Relaxed structures from a DFT study of a free-standing 1.16 nm thick (0001) film of Al3Ir (P63/mmc); 9 atomic layers, both faces Al-terminated and cut 1.32 Å above the next Al/Ir layer

They can include metastable forms, forms that only their symmetry keeps from distorting, and reference structures, such as a clean host or a free molecule. Many lattices were held, and may come from another functional.

A film (9 Al and 3 Ir atoms), relaxed in PBEsol:
12
Lattice="4.2693 0 0 2.1347 3.6973 0 0 0 25.4" pbc="T T F"
Al 4.269 2.465 7.579
Al 0 0 8.668
Ir 2.135 1.232 8.882
Al 4.269 2.465 10.154
Al 2.135 1.232 11.367
Al 0 0 12.7
Ir 4.269 2.465 12.7
Al 2.135 1.232 14.033
Al 4.269 2.465 15.246
Ir 2.135 1.232 16.518
Al 0 0 16.732
Al 4.269 2.465 17.821

A film (9 Al and 3 Ir atoms), relaxed in r2SCAN:
12
Lattice="4.2693 0 0 2.1347 3.6973 0 0 0 25.4" pbc="T T F"
Al 4.269 2.465 7.622
Al 0 0 8.651
Ir 2.135 1.232 8.87
Al 4.269 2.465 10.158
Al 2.135 1.232 11.37
Al 0 0 12.7
Ir 4.269 2.465 12.7
Al 2.135 1.232 14.03
Al 4.269 2.465 15.242
Ir 2.135 1.232 16.53
Al 0 0 16.749
Al 4.269 2.465 17.778

A film (9 Al and 3 Ir atoms, net moment 0.9 μB), relaxed in r2SCAN:
12
Lattice="4.2693 0 0 2.1347 3.6973 0 0 0 25.4" pbc="T T F"
Al 4.269 2.465 7.594
Al 0 0 8.652
Ir 2.135 1.232 8.879
Al 4.269 2.465 10.152
Al 2.135 1.232 11.375
Al 0 0 12.7
Ir 4.269 2.465 12.7
Al 2.135 1.232 14.025
Al 4.269 2.465 15.248
Ir 2.135 1.232 16.521
Al 0 0 16.748
Al 4.269 2.465 17.806
